Simulation summary

| compound | system | theory | remark | result |
|---|---|---|---|---|
| amorphous TiSi2O6 | one NO molecule, at one cell's lowest site, centred 2.93 Å from the nearest atom of the undisturbed glass, closest contact N to Ti 2.46 Å, at rest | r2SCAN+rVV10 | a learned potential made the glass; the search can miss sites where the gas takes an electron or reacts | harmonic wavenumber of the guest with the glass held still (highest mode) 2000 cm-1; harmonic wavenumber of the guest with the glass held still (2nd highest mode) 210 cm-1; harmonic wavenumber of the guest with the glass held still (3rd highest mode) 130 cm-1; harmonic wavenumber of the guest with the glass held still (4th highest mode) 130 cm-1; harmonic wavenumber of the guest with the glass held still (5th highest mode) 70 cm-1; harmonic wavenumber of the guest with the glass held still (6th highest mode) 60 cm-1 |
| vitreous CaMgSi$_2$O$_6$ | one N2 molecule, at rest in the deepest energy well of a single cell, centered 2.26 Å from the closest atom of the undisturbed matrix, with a closest contact of 2.43 Å between N and O | r2SCAN+rVV10 | a learned potential made the glass | harmonic wavenumber of the guest with the glass held still (highest mode) 2500 cm-1; harmonic wavenumber of the guest with the glass held still (2nd highest mode) 280 cm-1; harmonic wavenumber of the guest with the glass held still (3rd highest mode) 270 cm-1; harmonic wavenumber of the guest with the glass held still (4th highest mode) 230 cm-1; harmonic wavenumber of the guest with the glass held still (5th highest mode) 170 cm-1; harmonic wavenumber of the guest with the glass held still (6th highest mode) 150 cm-1 |
| BSG (Si$_{30}$B$_8$O$_{72}$, B:Si = 4:15) | one NH3 molecule, at one cell's bottleneck, in a ring of 8 Si, 2 B and 10 O atoms, centred 2.02 Å from the nearest atom of the undisturbed glass, closest contact H to O 2.28 Å, at the transition state | r2SCAN+rVV10 | the glass is a bond-switching model | harmonic wavenumber of the guest with the glass held still (7th highest mode) 440 cm-1; harmonic wavenumber of the guest with the glass held still (8th highest mode) 430 cm-1; harmonic wavenumber of the guest with the glass held still (9th highest mode) 270 cm-1; harmonic wavenumber of the guest with the glass held still (10th highest mode) 200 cm-1; harmonic wavenumber of the guest with the glass held still (11th highest mode) 150 cm-1 |
| vitreous GeO$_2$ | one N2 molecule, at one cell's bottleneck, in a ring of 7 Ge and 7 O atoms, centred 2.2 Å from the nearest atom of the undisturbed glass, closest contact N to O 2.55 Å, at the transition state | r2SCAN+rVV10 | a learned potential made the glass | harmonic wavenumber of the guest with the glass held still (highest mode) 2470 cm-1; harmonic wavenumber of the guest with the glass held still (2nd highest mode) 260 cm-1; harmonic wavenumber of the guest with the glass held still (3rd highest mode) 240 cm-1; harmonic wavenumber of the guest with the glass held still (4th highest mode) 180 cm-1; harmonic wavenumber of the guest with the glass held still (5th highest mode) 130 cm-1 |
| vitreous GeSe | one N2 molecule, at one cell's bottleneck, in a ring of 11 Ge and 5 Se atoms, centred 1.8 Å from the nearest atom of the undisturbed glass, closest contact N to Se 2.88 Å, at the transition state | r2SCAN+rVV10 | a learned potential made the glass; the top is approximate, as no saddle converged | harmonic wavenumber of the guest with the glass held still (highest mode) 2450 cm-1; harmonic wavenumber of the guest with the glass held still (2nd highest mode) 240 cm-1; harmonic wavenumber of the guest with the glass held still (3rd highest mode) 200 cm-1; harmonic wavenumber of the guest with the glass held still (4th highest mode) 120 cm-1; harmonic wavenumber of the guest with the glass held still (5th highest mode) 100 cm-1 |
| vitreous ZrSiO$_4$ | one N2 molecule, saddle-point configuration at one amorphous cell's bottleneck, nearest atom 1.91 Å from the bottleneck center in the gas-free matrix, minimum penetrant–matrix distance N–O 2.21 Å | r2SCAN+rVV10 | a learned potential made the glass; bonds of the glass change; what the saddle joins is unconfirmed; the barrier is only a lower bound for its path | harmonic wavenumber of the guest with the glass held still (highest mode) 2390 cm-1; harmonic wavenumber of the guest with the glass held still (2nd highest mode) 440 cm-1; harmonic wavenumber of the guest with the glass held still (3rd highest mode) 340 cm-1; harmonic wavenumber of the guest with the glass held still (4th highest mode) 320 cm-1; harmonic wavenumber of the guest with the glass held still (5th highest mode) 240 cm-1 |
| vitreous Zr$_2$Al$_2$O$_7$ | one Kr atom, at rest in the deepest energy well of a single cell, centered 2.19 Å from the closest atom of the undisturbed matrix, with a closest contact of 2.61 Å between Kr and O | r2SCAN+rVV10 | a learned potential made the glass; bonds of the glass change | harmonic wavenumber of the guest with the glass held still (highest mode) 180 cm-1; harmonic wavenumber of the guest with the glass held still (2nd highest mode) 180 cm-1; harmonic wavenumber of the guest with the glass held still (3rd highest mode) 100 cm-1 |
| amorphous Al2SiO5 | one Ne atom, at one cell's bottleneck, in a ring of 2 Al, 3 Si and 5 O atoms, centred 1.62 Å from the nearest atom of the undisturbed glass, closest contact Ne to O 2.20 Å, at the transition state | r2SCAN+rVV10 | a learned potential made the glass | harmonic wavenumber of the guest with the glass held still (highest mode) 420 cm-1; harmonic wavenumber of the guest with the glass held still (2nd highest mode) 300 cm-1 |